Calculated properties

BaGaSi (space group #187) by HSE12 → density of states within about 0.4 eV of the Fermi level 0.335 states/eV per atom, highest zone-centre vibration of the computed cell 361.4 cm⁻¹
ScAlGe (space group P21/m) by GGA-PBEsol → density of states within about 0.4 eV of the Fermi level 0.346 states/eV per atom
La3Y3Zn3AlGa2 (space group #44) by GGA-PBEsol → density of states within about 0.4 eV of the Fermi level 0.790 states/eV per atom
ScTiZr6Cu4 (space group I4mm) by LDA → density of states within about 0.4 eV of the Fermi level 0.757 states/eV per atom